Computed values

GGA-PBEsol predicts that hexagonal AlTi in P$\bar{6}$m2 (1 + 1 superlattice) has a bulk resistivity × MFP, basal plane of 6.692 10⁻¹⁶ Ω m², an out-of-plane (c-axis) ρλ product of 12.04 10⁻¹⁶ Ω m² and a spin polarization P close to the Fermi level of -2.71 %.

GGA-PBEsol gives tetragonal ordered Ta$_{0.25}$Nb$_{0.75}$ in P4/mmm a bulk resistivity × MFP, basal plane of 4.241 10⁻¹⁶ Ω m² and an out-of-plane (c-axis) ρλ product of 4.156 10⁻¹⁶ Ω m².